DFT results

At the r2SCAN level, an O atom (neighbours Ga at 1.84 Å (which has 4 O), Zn at 1.99 Å (3 O), In at 2.14 Å (5 O); 2.62 Å from the defect) at an O vacancy with one H 2.3 Å away (charge -1; as H on metal; the missing O was bonded to 2 In and 1 Zn; the metals nearest to the vacant site are In at 1.6 Å, In at 1.8 Å, Zn at 2.3 Å, Zn at 2.8 Å and Zn at 3.3 Å) in non-crystalline In–Ga–Zn oxide with [In]:[Ga]:[Zn] = 2:1:2 (remark: not checked against measurements; a learned potential made the glass; metals trap two of the electrons, and in HSE06 such forms are almost never as stable as charge +1; without the cell's charged background, about 0.2 eV higher per unit of positive charge; with the core hole its sign may differ) shows an initial-state O 1s binding energy relative to the average for oxygen in the defect-free film of -0.15 eV and an O 1s binding energy shift without final-state effects, relative to the same atom in the absence of the defect of -0.54 eV.

At the r2SCAN level, an O atom (bonded to 4 Zn; 2.84 Å from the defect) at an O vacancy (charge +2; the missing O was bonded to 2 Ga and 2 Zn; nearest metals Zn at 2.1 Å, Ga at 2.5 Å, Ga at 2.6 Å, Ga at 2.6 Å and Zn at 2.7 Å) in amorphous Ga-Zn oxide (Ga:Zn = 1:2) (remark: not checked against measurements; a learned potential made the glass; without the cell's charged background, about 0.2 eV higher per unit of positive charge; with the core hole its sign may differ) shows an initial-state O 1s binding energy relative to the average for oxygen in the defect-free film of -0.06 eV and an O 1s binding energy shift without final-state effects, relative to the same atom in the absence of the defect of -0.19 eV.

At the r2SCAN level, an O atom (neighbours Ga at 1.84 Å (which has 4 O), Ga at 1.87 Å (4 O), Ga at 1.88 Å (5 O); 1.93 Å from the defect) at an O vacancy (charge +2; the missing O was bonded to 3 Ga; nearest metals Ga at 2.0 Å, Ga at 2.1 Å, Ga at 2.7 Å, Ga at 2.9 Å and Ga at 3.3 Å) in gallium zinc oxide (amorphous, 5 Ga per 1 Zn) (remark: not checked against measurements; a learned potential made the glass; includes a lasting rearrangement of the glass; without the cell's charged background, about 0.2 eV higher per unit of positive charge; with the core hole its sign may differ) shows an initial-state O 1s binding energy relative to the average for oxygen in the defect-free film of 0.44 eV and an O 1s binding energy shift without final-state effects, relative to the same atom in the absence of the defect of 0.60 eV.

At the r2SCAN level, an O atom (bonded to 1 In, 1 Ga and 2 Zn; 3.53 Å from the defect) at an O vacancy (charge +2; the missing O was bonded to 2 Ga and 1 Zn; nearest metals Ga at 1.4 Å, Zn at 2.2 Å, Ga at 2.5 Å, Zn at 2.7 Å and Zn at 2.8 Å) in non-crystalline In–Ga–Zn oxide with [In]:[Ga]:[Zn] = 2:1:3 (remark: not checked against measurements; a learned potential made the glass; includes a lasting rearrangement of the glass; without the cell's charged background, about 0.2 eV higher per unit of positive charge; with the core hole its sign may differ) shows an initial-state O 1s binding energy relative to the average for oxygen in the defect-free film of 0.30 eV and an O 1s binding energy shift without final-state effects, relative to the same atom in the absence of the defect of 0.39 eV.

At the r2SCAN level, an O atom (bonded to 4 In; 2.68 Å from the defect) at interstitial H (charge +1; as a hydroxyl; nearest metals In at 2.6 Å, In at 2.8 Å, In at 2.9 Å, In at 2.9 Å and In at 3.1 Å) in indium zinc oxide (amorphous, 5 In per 1 Zn) (remark: not checked against measurements; a learned potential made the glass; without the cell's charged background, about 0.2 eV higher per unit of positive charge; with the core hole its sign may differ) shows an initial-state O 1s binding energy relative to the average for oxygen in the defect-free film of -0.02 eV and an O 1s binding energy shift without final-state effects, relative to the same atom in the absence of the defect of -0.04 eV.

According to r2SCAN, an O atom (bonded to 1 In and 3 Zn; 2.96 Å from the defect) at an O vacancy (charge +2; the missing O was bonded to 4 In; nearest metals In at 2.3 Å, In at 2.5 Å, In at 2.7 Å, In at 2.8 Å and Zn at 3.1 Å) in indium zinc oxide (amorphous, 1 In per 1 Zn) (remark: not checked against measurements; a learned potential made the glass; includes a lasting rearrangement of the glass; without the cell's charged background, about 0.2 eV higher per unit of positive charge; with the core hole its sign may differ) has an initial-state O 1s binding energy relative to the average for oxygen in the defect-free film of 0.50 eV and an O 1s binding energy shift without final-state effects, relative to the same atom in the absence of the defect of 0.05 eV.

At the r2SCAN level, an O atom (bonded to 2 In and 1 Ga; 2.89 Å from the defect) at an O vacancy holding one H (charge +1; as H on metal; the missing O was bonded to 1 In and 2 Ga; nearest metals Ga at 1.9 Å, In at 2.2 Å, Ga at 2.3 Å, Ga at 3.1 Å and Ga at 3.7 Å) in indium gallium oxide (amorphous, 1 In per 2 Ga) (remark: not checked against measurements; a learned potential made the glass; without the cell's charged background, about 0.2 eV higher per unit of positive charge; with the core hole its sign may differ) shows an initial-state O 1s binding energy relative to the average for oxygen in the defect-free film of 0.61 eV and an O 1s binding energy shift without final-state effects, relative to the same atom in the absence of the defect of -0.06 eV.

According to r2SCAN, an O atom (bonded to 4 In; 3.70 Å from the defect) at an O vacancy holding two H (charge +2; as one H on metal and a hydroxyl; the missing O was bonded to 2 In and 1 Ga; nearest metals Ga at 1.9 Å, In at 2.2 Å, In at 2.2 Å, In at 3.4 Å and In at 3.7 Å) in amorphous In-Ga oxide (In:Ga = 2:1) (remark: not checked against measurements; a learned potential made the glass; without the cell's charged background, about 0.2 eV higher per unit of positive charge; with the core hole its sign may differ) has an initial-state O 1s binding energy relative to the average for oxygen in the defect-free film of 0.00 eV and an O 1s binding energy shift without final-state effects, relative to the same atom in the absence of the defect of -0.01 eV.